First-principles data

orthorhombic ZrSi2 [No. 63], solute Fe atoms, Δμ_i ≤ 0 and vacancy E_f ≥ 0 as the only bounds on the rich limits, no limits from other compounds; PBEsol on r2SCAN geometries (remark: not checked against measurements); equilibrium interstitial diffusion activation energy Q in the Zr-rich limit, measured from its lowest-energy site: 4.01 eV; equilibrium interstitial diffusion activation energy Q in the Si-rich limit, measured from its lowest-energy site: 4.01 eV
bare AlN(10-10), Ga atom (in C4H10Ga; bonded to 2 C, and to 2 N and Al of the surface) of reacted GaEt3 (split into C4H10Ga (on Al and N) and C2H5 (on Al)), coverage 1.08 per nm²; r2SCAN ΔSCF on r2SCAN+rVV10 geometries (remark: its lab check passed, but had no case like this; its calibration, in a metal, may not carry over; other products may be lower); binding energy E_b of the gallium 2p3/2 level with respect to the vacuum level of the surface without adsorbates (calibrated to one measured line): 1122.09 eV
RP-structured Ba4Hf3O10, (001) film, biaxial ε = -2%, Cmce structure, a and b (a ≤ b) along the ideal RP cell; PBEsol on r2SCAN+rVV10 geometries (remark: this method missed its lab check); ε_∞ along a: 4.61; b-axis optical permittivity: 4.61; optical-frequency dielectric constant for E ∥ c: 4.61
hydroxylated α-Al2O3(0001), with 15.3 bridging OH per nm², C atom (in a molecule with no bond to the surface; bonded to H, 2 C and Ru; one of 4 alike) of intact adsorbed tricarbonyl(1,3-cyclohexadiene)ruthenium, coverage 0.73 per nm²; HSE06 ΔSCF on r2SCAN+rVV10 geometries (remark: its lab check passed, but had no case like this); binding energy E_b of the carbon 1s level with respect to the vacuum level of the surface without adsorbates (calibrated to one measured line): 289.26 eV
quartz (SiO2) [No. 154], germanium–lithium defect pair (Ge_Si–Li_i), minimum-energy configuration at every charge state; DFT (r2SCAN) (remark: not checked against measurements); (+1/−1) thermodynamic transition level above the valence band edge: 4.39 eV; dε(+1/-1)/dP, referenced to the VBM: 94 meV/GPa; pressure dependence of the (+1/-1) level depth below E_C, d(E_C − E_T)/dP: -1 meV/GPa
monoclinic ZrO2 [P21/c], Y on Zr's site next to interstitial H, charge +1, spin 1/2, about C1 symmetry, nucleus: O with 3 Zr at 2.06 to 2.14 Å, 4.96 Å from the atom with the most spin; r2SCAN on HSE06 geometries (remark: a lower, rearranged state exists); oxygen-17 quadrupole coupling constant (QCC): 0.84 MHz; spin-up minus spin-down electron count in the atom's Voronoi cell: 0.034 electrons
monoclinic ordered Sc0.125Al0.875N [No. 8], interstitial phosphorus atom, ordered alloy, under the most favorable growth conditions for the defect, Δμ_P = -0.12 eV relative to the elemental phase; r2SCAN with HSE06 band edges (remark: a lower state may be missing; the host itself is unstable; the chemical potentials are unsure; not checked against measurements); formation energy E_f of the defect with charge +1 for a Fermi level at the top of the valence band: 3.56 eV; defect formation enthalpy with the Fermi energy at midgap: 5.91 eV
amorphous In-Ga oxide (In:Ga = 1:2), O atom (bonded to 1 In and 2 Ga; 2.75 Å from the defect) at interstitial H (charge +1; as a hydroxyl; nearest metals Ga at 2.4 Å, In at 2.6 Å, In at 2.7 Å, In at 3.0 Å and Ga at 3.1 Å); LAK on r2SCAN geometries (remark: such values missed their lab check; a learned potential made the glass); ¹⁷O quadrupole coupling C_Q (eQV_zz/h): 5.86 MHz
hydroxylated hexagonal La2O3(0001) surface at a coverage of 10.0 OH nm⁻², S atom (in SH; bonded to H, and to La of the surface; accepting 5 H bonds from O) of reacted H2S (split into SH (on La) and H (on O)), surface concentration Γ = 0.83 nm⁻²; r2SCAN on r2SCAN+rVV10 geometries (remark: one of several forms of this termination; the surface is metastable, as it has a lower form; other products may be lower); Bader atomic charge q(S) in the electronic ground state: -0.59 e
CH3CH(CH3)NCCH3* dissociating to CH3CH(CH3)NCCH2* + H* on Al/Cu-terminated η2-CuAl(001) (b < c < a); r2SCAN+rVV10//rev-vdW-DF2 (remark: not checked against measurements); reaction energy E_rxn, non-interacting separate adsorbates: 0.26 eV
sublimation In2(C8H18As)2(Et)4(s) → In2(C8H18As)2(Et)4(g) (C8H18As has SMILES CC(C)(C)[As-]C(C)(C)C), 2 formula units per primitive cell of the P2/c molecular crystal; r2SCAN+rVV10//rev-vdW-DF2 (remark: the same calculation in rev-vdW-DF2 missed its lab check on differences between like compounds); ΔH_sub(298 K): 158.5 kJ mol⁻¹
gas-phase dissociative electron attachment e⁻ + CoCp(C2H4) → Co(C2H4)⁻ + Cp; CCSD(T)//ωB97X-D3(BJ) (remark: not checked against measurements; spin-contaminated; a ground state's spin is unsure); thermochemical threshold E_th(0 K): 3.76 eV